Computed values

DFT (r2SCAN) gives CrMoNi<sub>14</sub> [P4/mmm] an average Bader volume of Mo of 12.6 Å^3, an average Bader volume of Cr of 9.6 Å^3 and an average Bader volume of Ni of 10.9 Å^3. DFT (r2SCAN) predicts that Ag<sub>2</sub>NSr<sub>6</sub> [P2<sub>1</sub>/c] has an average Bader volume of Sr of 27.7 Å^3, an average Bader volume of Ag of 64.0 Å^3 and an average Bader volume of N of 22.6 Å^3. DFT (r2SCAN) predicts that GaRhSc<sub>2</sub> [P4/mmm] has an average Bader volume of Sc of 11.0 Å^3, an average Bader volume of Rh of 24.7 Å^3 and an average Bader volume of Ga of 23.9 Å^3. DFT (r2SCAN) predicts that ilmenite-type lithium niobate [R-3] has an average Bader volume of Li of 3.3 Å^3, an average Bader volume of Nb of 9.2 Å^3 and an average Bader volume of O of 14.4 Å^3. DFT (r2SCAN) gives Hf<sub>2</sub>NiZn [P4/mmm] an average Bader volume of Hf of 15.4 Å^3, an average Bader volume of Ni of 17.7 Å^3 and an average Bader volume of Zn of 18.5 Å^3. r²SCAN+rVV10 gives AsTe<sub>2</sub>Zr<sub>2</sub> [R-3m] an average Bader volume of Zr of 14.7 Å^3, an average Bader volume of As of 26.7 Å^3 and an average Bader volume of Te of 37.4 Å^3. DFT (r2SCAN) gives Co4SbAs3 [Pm] an average Bader volume of Co of 11.1 Å^3, an average Bader volume of Sb of 19.1 Å^3 and an average Bader volume of As of 17.1 Å^3. DFT (r2SCAN) gives BaGa<sub>2</sub>La<sub>2</sub>Ni<sub>4</sub> [C2/m] an average Bader volume of Ba of 26.3 Å^3, an average Bader volume of La of 23.9 Å^3, an average Bader volume of Ni of 17.6 Å^3 and an average Bader volume of Ga of 19.8 Å^3.